DFT results

Q: What does PBE give for Y₁₁Fe₄In₉ (Cmmm, no. 65)?
A: The largest atomic spin magnetic moment is 1.830 μB.